HSEsol gives the (100) surface of AlNiTi$_2$ (I4/mmm) (10.3 Å film) a work function of 4.14 eV.

PBEsol predicts that the (110) surface of Au$_5$La$_4$Ca (P4/mmm) (10.4 Å film) has a work function of 2.85 eV.

HSEsol gives the (110) surface of ZnRh$_5$Mo$_4$ (P4/mmm) (3.9 Å film) a work function of 4.58 eV.

PBEsol gives the (11-20) surface of Ag3Cu (R-3m) (12.7 Å film) a work function of 4.24 eV.

HSE06 predicts that the (101) surface of TaCaGe (P4/nmm) (7.2 Å film) has a work function of 2.25 eV.

r2SCAN predicts that the (010) surface of Nb$_3$Ti$_2$N$_5$ (C2/m) (8.6 Å film) has a work function of 2.75 eV.

BLYP gives the (110) surface of LaZnAl (C2/m) (15.8 Å film) a work function of 2.37 eV.

PBEsol predicts that the (101) surface of La3Cu2 (I4/mmm) (10.7 Å film) has a work function of 3.35 eV.

N12 gives the (001) surface of ScPd4Au5 (P-1) (18.2 Å film) a work function of 4.60 eV.

BEEF-vdW gives the (110) surface of rock-salt scandium monoselenide (15.3 Å film) a work function of 3.41 eV.

PBEsol predicts that the (11$\bar{2}$0) surface of In$_3$Se (R$\bar{3}$m) (3.9 Å film) has a work function of 4.05 eV.

LDA predicts that the (100) surface of Ga$_3$V (I4/mmm) (9.2 Å film) has a work function of 4.60 eV.

r2SCAN predicts that the (110) surface of L21 InAu$_2$Gd (9.8 Å film) has a work function of 3.72 eV.

BEEF-vdW predicts that the (10$\bar{1}$0) surface of Ga$_4$Cu$_2$NiSr (R$\bar{3}$m) (5.9 Å film) has a work function of 4.12 eV.

HSE06 predicts that the (11$\bar{2}$0) surface of Ni$_3$Ba (R$\bar{3}$m) (10.2 Å film) (remark: doubtful: the cells may be in different spin or electronic states, so their differences needn't come from the stated change) has a work function of 2.68 eV.

r2SCAN predicts that the (001) surface of Sr4RhPt (C2/c) (5.6 Å film) has a work function of 2.38 eV.